## W$_2$MoReS$_8$ (Pmm2, no. 25)
GFN1-xTB (tight binding) results
remark: doubtful: it relaxed to a cell whose proportions differ from the given one's by over 8%
V/N: 17.2 Å³ per atom

## TiTaC$_2$ (R$\bar{3}$m, no. 166)
PET-OMAD-S (machine-learned potential) results
V/N: 10.4 Å³ per atom

## ordered InTe$_{0.5}$Se$_{0.5}$ (R3m, no. 160)
MACE-MPA-0+D3(BJ) (machine-learned potential) results
V/N: 32.4 Å³ per atom

## TaMo$_2$SbN$_2$ (P4mm, no. 99)
PET-OMAD-S (machine-learned potential) results
V/N: 13.1 Å³ per atom